First-principles data

According to r²SCAN, Cd5Se4S (space group P3m1) has a lattice contribution to the thermal conductivity along a at 300 K (Boltzmann transport, r2SCAN functional) of 5.88 W/(m K), a b-axis κ_l at T = 300 K obtained by solving the BTE with the r²SCAN functional of 5.88 W/(m K), a κ_ph ∥ c (300 K, BTE, r2SCAN) of 4.86 W/(m K), a phonon mean free path at 50% cumulative lattice thermal conductivity at 300 K (BTE, r2SCAN) of 150.4 nm, an isotopically pure average lattice thermal conductivity at 300 K (r2SCAN, BTE) of 5.67 W/(m K) and a τ_4ph⁻¹/τ_tot⁻¹ for heat-carrying modes (r2SCAN-BTE, T = 300 K) of 38.0 %.
At the r²SCAN level, trigonal Nd3Ga5SiO14 (space group P3, trigonal) shows a lattice contribution to the thermal conductivity along a at 300 K (Boltzmann transport, r2SCAN functional) of 0.93 W/(m K), a b-axis κ_l at T = 300 K obtained by solving the BTE with the r²SCAN functional of 0.93 W/(m K), a κ_ph ∥ c (300 K, BTE, r2SCAN) of 1.33 W/(m K), a phonon mean free path at 50% cumulative lattice thermal conductivity at 300 K (BTE, r2SCAN) of 0.9 nm, an isotopically pure average lattice thermal conductivity at 300 K (r2SCAN, BTE) of 1.06 W/(m K) and a τ_4ph⁻¹/τ_tot⁻¹ for heat-carrying modes (r2SCAN-BTE, T = 300 K) of 28.9 %.
At the r²SCAN level, trigonal YCrTeO6 (space group P-31c, trigonal) (remark: without scattering by spins) shows a lattice contribution to the thermal conductivity along a at 300 K (Boltzmann transport, r2SCAN functional) of 13.92 W/(m K), a b-axis κ_l at T = 300 K obtained by solving the BTE with the r²SCAN functional of 13.92 W/(m K), a κ_ph ∥ c (300 K, BTE, r2SCAN) of 9.51 W/(m K), an isotopically pure average lattice thermal conductivity at 300 K (r2SCAN, BTE) of 12.57 W/(m K) and a lattice thermal conductivity along the most conductive direction at 300 K (BTE, r2SCAN) of 13.92 W/(m K).
At the r²SCAN level, double perovskite Sr2InTaO6 shows a lattice contribution to the thermal conductivity along a at 300 K (Boltzmann transport, r2SCAN functional) of 4.06 W/(m K), a b-axis κ_l at T = 300 K obtained by solving the BTE with the r²SCAN functional of 3.97 W/(m K), a κ_ph ∥ c (300 K, BTE, r2SCAN) of 4.20 W/(m K), a phonon mean free path at 50% cumulative lattice thermal conductivity at 300 K (BTE, r2SCAN) of 26.6 nm, an isotopically pure average lattice thermal conductivity at 300 K (r2SCAN, BTE) of 4.09 W/(m K) and a τ_4ph⁻¹/τ_tot⁻¹ for heat-carrying modes (r2SCAN-BTE, T = 300 K) of 8.8 %.
At the r²SCAN+rVV10 level, TaI2Br2 (space group Immm) shows a lattice contribution to the thermal conductivity along a at 300 K (Boltzmann transport, r2SCAN functional) of 3.85 W/(m K), a b-axis κ_l at T = 300 K obtained by solving the BTE with the r²SCAN functional of 0.75 W/(m K), a κ_ph ∥ c (300 K, BTE, r2SCAN) of 0.56 W/(m K), a phonon mean free path at 50% cumulative lattice thermal conductivity at 300 K (BTE, r2SCAN) of 20.6 nm, an isotopically pure average lattice thermal conductivity at 300 K (r2SCAN, BTE) of 1.73 W/(m K) and a τ_4ph⁻¹/τ_tot⁻¹ for heat-carrying modes (r2SCAN-BTE, T = 300 K) of 18.5 %.
At the r²SCAN level, chrysoberyl (BeAl2O4) shows a lattice contribution to the thermal conductivity along a at 300 K (Boltzmann transport, r2SCAN functional) of 20.23 W/(m K), a b-axis κ_l at T = 300 K obtained by solving the BTE with the r²SCAN functional of 30.52 W/(m K), a κ_ph ∥ c (300 K, BTE, r2SCAN) of 34.45 W/(m K), a phonon mean free path at 50% cumulative lattice thermal conductivity at 300 K (BTE, r2SCAN) of 46.0 nm, an isotopically pure average lattice thermal conductivity at 300 K (r2SCAN, BTE) of 28.55 W/(m K) and a τ_4ph⁻¹/τ_tot⁻¹ for heat-carrying modes (r2SCAN-BTE, T = 300 K) of 2.8 %. As measured, it has a thermal conductivity of 23 W/(m K) (single crystal, undoped) and a thermal conductivity of 0.23 W/(cm K) (olivine, single crystal).
At the r²SCAN level, monoclinic Cu3In2GaSe6 (space group C2, monoclinic) shows a lattice contribution to the thermal conductivity along a at 300 K (Boltzmann transport, r2SCAN functional) of 5.39 W/(m K), a b-axis κ_l at T = 300 K obtained by solving the BTE with the r²SCAN functional of 5.75 W/(m K), a κ_ph ∥ c (300 K, BTE, r2SCAN) of 5.72 W/(m K), a phonon mean free path at 50% cumulative lattice thermal conductivity at 300 K (BTE, r2SCAN) of 227.9 nm, an isotopically pure average lattice thermal conductivity at 300 K (r2SCAN, BTE) of 5.64 W/(m K) and a τ_4ph⁻¹/τ_tot⁻¹ for heat-carrying modes (r2SCAN-BTE, T = 300 K) of 15.7 %.
According to r²SCAN, tetragonal Ga2CS (space group I-42d, tetragonal) has a lattice contribution to the thermal conductivity along a at 300 K (Boltzmann transport, r2SCAN functional) of 21.09 W/(m K), a b-axis κ_l at T = 300 K obtained by solving the BTE with the r²SCAN functional of 21.09 W/(m K), a κ_ph ∥ c (300 K, BTE, r2SCAN) of 29.19 W/(m K), a phonon mean free path at 50% cumulative lattice thermal conductivity at 300 K (BTE, r2SCAN) of 201.4 nm, an isotopically pure average lattice thermal conductivity at 300 K (r2SCAN, BTE) of 24.45 W/(m K) and a τ_4ph⁻¹/τ_tot⁻¹ for heat-carrying modes (r2SCAN-BTE, T = 300 K) of 4.4 %.